trigonal Ba2SnTe3 (P-3m1, trigonal)
functional: DFT-PBEsol
effective mass of electrons: 0.24 m_0

tetragonal Cs2RuO2Cl4 (I4/mmm, tetragonal)
functional: DFT-HSE06
remark: doubtful
effective mass of electrons: 8.99 m_0

CuSO4 (P21/m), sheet, 1 layer
functional: r²SCAN+D3(BJ)
remark: not the ground state; doubtful
effective mass of electrons: 4.30 m_0

In2S3 (Pbam)
functional: r²SCAN+D3(BJ)
effective mass of electrons: 0.20 m_0

Cs2Li2CdHgSe4 (C222)
functional: HSE12s
effective mass of electrons: 0.21 m_0

Sr6HfO8 (Fm-3m)
functional: mBJ
effective mass of electrons: 0.75 m_0

orthorhombic ZnIn2Se2S2 (Cmm2, orthorhombic)
functional: DFT-PBEsol
effective mass of electrons: 0.14 m_0

monoclinic ZnBi2O4 (C2/m, monoclinic)
functional: DFT-r2SCAN
effective mass of electrons: 0.52 m_0